When AlCdLu (P6_3mc, hexagonal) (nonmagnetic calculation) is calculated with r2SCAN meta-GGA, the density is 8.02 g/cm³, the cohesive energy is 3.37 eV/atom and the states at Fermi level is 0.21 per eV per atom.
We ran r2SCAN meta-GGA on Zr2BaRaO6 (P4/mmm, tetragonal) and found that its net moment is 0.00 μB/atom.